DFT results

Calculations on Ni on Sn's site in Zn2SnO4 (P4122) with DFT-r2SCAN yield a Bader charge on Ni for defect charge state q = 0 of 1.55 e, a Bader charge on Ni for defect charge state q = -1 of 1.44 e and a Bader charge on Ni for defect charge state q = -2 of 1.28 e.